When P incorporated on the O sublattice (P_O) in GeO (space group #29) (1/16 substitution) is calculated with LC-ωPBE, the theoretical occupied-unoccupied gap is 5.340 eV, the total spin magnetic moment of the cell is 1 μ_B and the maximum local spin moment is 0.276 μ_B.
When Ce substituting for Ba in BaTiO3 (space group Amm2) (1 in 6) is calculated with HISS (remark: doubtful: the moment doesn't fit the electron count, so bands are partly filled on this k-mesh), the theoretical largest eigenvalue gap in the neighborhood of the Fermi level is 3.683 eV, the theoretical occupied-unoccupied gap is 0.000 eV, the total spin magnetic moment of the cell is 0.750 μ_B and the maximum local spin moment is 0.969 μ_B. Experiment gives BaTiO3 (P4mm) a band gap of 3.1 eV (undoped, approximate).
We ran HSE12 on SrLa3Ti4O12 (space group #25) and found that its D(E) averaged from about 0.4 eV below to about 0.4 eV above E_F is 0.264 states/eV per atom.
When the Ba2HfS2Se2 (100) surface (space group #139) (9.8-Å-thick slab) is calculated with DFT (r2SCAN), the conduction band minimum below the vacuum level is 3.10 eV.